Computed values

When the (110) surface of Co2ZnSi (space group P4/mmm) (7.6 Å film) is calculated with GGA-PBEsol, the surface energy is 2.20 J/m². We ran BEEF-vdW on the (100) surface plane of La$_{3}$Cu$_{2}$Sn$_{2}$ intermetallic (space group Immm) (10.9-Å-thick slab) (remark: doubtful: it includes the strain energy of another functional's geometry) and found that its surface energy is 1.05 J/m². We ran HSE12s on the (100) surface of TaCo3 (space group I4/mmm) (3.6 Å film) (remark: doubtful: it includes the strain energy of another functional's geometry) and found that its surface energy is 0.19 J/m². We ran EAM (force field) on the (110) surface plane of Co$_{3}$PtNi$_{2}$ intermetallic (space group C2/m) (9.7-Å-thick slab) and found that its surface energy is 2.45 J/m². We ran PET-OMat-S (machine-learned potential) on the (100) surface of Mg3Ru (space group I4/mmm) (10.2 Å film) (remark: doubtful: the cell's symmetry or starting geometry may have kept it from a lower structure) and found that its surface energy is 0.95 J/m². We ran HSE on the (10-10) surface of Ni6Cu3Sn2Sb (space group P-3m1) (10.8 Å film) (remark: doubtful: it includes the strain energy of another functional's geometry) and found that its surface energy is 1.57 J/m². When the (101) surface of CaFeC (space group P4/nmm) (12.6 Å film) is calculated with MACE-MPA-0 (machine-learned potential), the surface energy is 1.16 J/m². We ran r²SCAN+rVV10 on the (001) surface of Mn3P (space group Cmcm) (5.2 Å film) (remark: not the ground state; doubtful: it includes the strain energy of another functional's geometry) and found that its surface energy is 1.47 J/m². We ran GGA-PBEsol on the (10$\bar{1}$0) surface plane of K$_{2}$AgVCl$_{6}$ (potassium silver vanadium chloride) (space group P$\bar{3}$m1) (17.8-Å-thick slab) and found that its surface energy is 0.09 J/m². When the (001) surface of BiCoO3 (space group Pnma) (10.6 Å film) is calculated with r²SCAN+rVV10 (remark: doubtful: the cell isn't fully relaxed), the surface energy is 1.33 J/m². When the (10$\bar{1}$0) surface plane of Sc$_{3}$RhNi$_{2}$Sn$_{3}$ intermetallic (space group P$\bar{6}$2m) (18.8-Å-thick slab) is calculated with GGA-PBEsol, the surface energy is 1.68 J/m². When the (010) surface of alpha-PbO2 (space group Pbcn) (8.9 Å film) is calculated with GAM (remark: doubtful: it includes the strain energy of another functional's geometry), the surface energy is 0.77 J/m².